{"formula": "Bi2Sb2STe2Se3", "sg": "Pm", "xc": "PBE+D3", "remark": "doubtful: it includes the strain energy of another functional's geometry", "ΔE_mix vs. Pm Bi2Sb2STe5 and Pm Bi2Sb2SSe5 [meV per atom]": 9.062}